Simulation summary

- orthorhombic Sr3LaCu2O8 (space group No. 38), neutral vacant strontium site, site 2b at 0.5 0 0.5, Sr-rich: r2SCAN formation energy 8.56 eV
- hexagonal SrPd5(10-10) (space group No. 191), SrPd termination above Pd: r2SCAN electron work function 2.93 eV
- monoclinic Ca5Si2N6 (space group No. 12), calcium interstitial: HSE06 (remark: further charges may be stable) (2+/+) thermodynamic transition level above the valence band edge 3.07 eV, (2+/+) thermodynamic transition level below the conduction band edge 0.65 eV
- rhombohedral Sr3SeF3 (space group No. 148), fluorine–selenium anti-site defect pair, charge: 0: r2SCAN (remark: ends as another defect, in which an exchanged atom lies far from the site that it was given) E_f (close antisite pair) 1.37 eV
- La2Mo3O12 (space group P-421m), (001) surface, ending in O over Mo, from the bulk band edges: r2SCAN ionisation energy 8.98 eV
- zircon-type hafnium silicate, antisite silicon on the hafnium sublattice next to a substitutional lanthanum impurity at the hafnium site: HSE06 (0/-) thermodynamic transition level above the valence band edge 1.07 eV, (0/-) thermodynamic transition level below the conduction band edge 6.17 eV, (-/2-) thermodynamic transition level above the valence band edge 5.43 eV, (-/2-) thermodynamic transition level below the conduction band edge 1.81 eV, (2-/3-) thermodynamic transition level above the valence band edge 5.83 eV, (2-/3-) thermodynamic transition level below the conduction band edge 1.41 eV
- orthorhombic Sc3Co2Ge3 (space group No. 63), neutral vacant germanium site, site 8f at 0 0.12 0.04, Ge-rich: r2SCAN formation energy 2.83 eV
- trigonal Sr3Al3Ge2SbO14 (space group No. 150), substitutional magnesium impurity at the aluminum site, in the growth that favours it most: r2SCAN with HSE06 band edges (remark: further charges may be stable) formation energy at the VBM for charge state 0 1.53 eV, formation energy at the VBM for charge state -1 3.31 eV